Simulation summary

## Mo native oxide (a-MoO₃ model, OH density 4.1 nm⁻²) versus a-SiO₂ (OH density 4.1 nm⁻²), initial uptake of MoCl5 with no inhibitor, precursor at 10 Pa
transition-state theory on rev-vdW-DF2//r2SCAN+rVV10 (no better than guessing on published processes) results
remark: this method missed its lab check on sticking probabilities; first steps on ideal surfaces, not a film's selectivity; one patch of a glass that a learned potential made; the limits are for a further step that takes 1 s or no time; the slab has a lower form; this approach missed its lab check on selectivity; uptake on SiO2 may be too low; uptake on oxidised Mo is rough
lower limit of the base-10 logarithm of the rate of uptake on oxidised Mo relative to that on SiO₂ at 250 °C: -1.5
lower limit of the base-10 logarithm of the rate of uptake on oxidised Mo relative to that on SiO₂ at 400 °C: -1.1
lower limit of the base-10 logarithm of the rate of uptake on oxidised Mo relative to that on SiO₂ at 550 °C: -0.9
upper bound of the log10 uptake-rate ratio of oxidised Mo to SiO₂ at 250 °C: 1.9
upper bound of the log10 uptake-rate ratio of oxidised Mo to SiO₂ at 400 °C: 2.2
upper bound of the log10 uptake-rate ratio of oxidised Mo to SiO₂ at 550 °C: 2.0